Computed values

YTiAl intermetallic (space group P4/nmm) by MACE-MPA-0 (machine-learned potential) -> cell volume per atom 23 Å^3/atom